scalar-relativistic MP2 gives an isolated Sb⁰–Te⁰ atom pair (lowest electronic state found, relative to the separate atoms) (remark: not checked against measurements) an E_int at R = 0.9 Å of 488.4 eV, an E_int at R = 1 Å of 310.2 eV, an E_int at R = 1.1 Å of 199.0 eV, an E_int at R = 1.2 Å of 130.0 eV, an E_int at R = 1.3 Å of 86.31 eV and an E_int at R = 1.4 Å of 57.81 eV. r²SCAN on HSE06 geometries predicts that As_Si–F_O in α-quartz SiO2 in P3221 (charge +1, spin 1/2, about C1 symmetry, nucleus: As with 3 O at 1.69 to 1.72 Å, part of the defect and with the most spin) (remark: this charge is never the stable one; the isotropic part lacks core polarization; in a test radical the isotropic part was over 25% off the all-electron value) has an isotropic hyperfine coupling to arsenic-75 of 3265 MHz and a ⁷⁵As dipolar hyperfine coupling A_dip (A∥ = A_iso + 2A_dip) of 124 MHz.